Within HSE06 ΔSCF on r2SCAN+rVV10 geometries, a surface Al atom (bonded to 3 O, and to O of the adsorbate; 0.6 Å below the adsorbate-free surface's top heavy atom) beside reacted H2O (split into OH (on Al) and H (on O)) on pristine am-Al₂O₃ surface (θ = 0.90 nm⁻²) (remark: one small patch, and a learned potential made the glass; other products may be lower) is found to have an Al 2p3/2 chemical shift referenced to the substrate's own Al 2p3/2 line of 0.16 eV.